DFT results

compound, space group, theory, result
Np2C3, #220, r²SCAN, "sizes of spin moments (with spin-orbit coupling, Np) 2.75 μB"
Fr2MnCl5, I4mm, r2SCAN+U+rVV10, "sizes of spin moments (with spin-orbit coupling, Mn) 3.72 μB; net spin moment (with spin-orbit coupling) 4.00 μB per formula unit"
WLaSrBaO6, #16, r2SCAN+U, "sizes of spin moments (with spin-orbit coupling, W) 0.41 μB"
WNiYbNaO6, #4, r2SCAN+U, "sizes of spin moments (with spin-orbit coupling, Yb) 0.86 μB; sizes of spin moments (with spin-orbit coupling, Ni) 1.70 μB"
OsI2F6, #2, r2SCAN+rVV10, "sizes of spin moments (with spin-orbit coupling, Os) 1.33 μB"
FeTlBr3, #62, r2SCAN+U+rVV10, "sizes of spin moments (with spin-orbit coupling, Fe) 3.60 μB"
BaPuB2O6, #148, r²SCAN, "sizes of spin moments (with spin-orbit coupling, Pu) 3.40 μB; net spin moment (with spin-orbit coupling) 3.84 μB per formula unit"
Ru2TaZr, #225, r²SCAN, "sizes of spin moments (with spin-orbit coupling, Ru) 0.20 μB; net spin moment (with spin-orbit coupling) 0.31 μB per formula unit"
AuGdEuTe3, #11, r2SCAN+rVV10, "sizes of spin moments (with spin-orbit coupling, Eu) 6.83 μB; sizes of spin moments (with spin-orbit coupling, Gd) 7.01 μB; net spin moment (with spin-orbit coupling) 13.94 μB per formula unit"
Cu2Pu, #74, r²SCAN, "sizes of spin moments (with spin-orbit coupling, Pu) 4.66 μB"
TaNiSr2O6, #225, r2SCAN+U, "sizes of spin moments (with spin-orbit coupling, Ni) 1.24 μB; net spin moment (with spin-orbit coupling) 1.00 μB per formula unit"
SnTiGaCl6, #5, r2SCAN+U+rVV10, "sizes of spin moments (with spin-orbit coupling, Ti) 0.83 μB; net spin moment (with spin-orbit coupling) 1.00 μB per formula unit"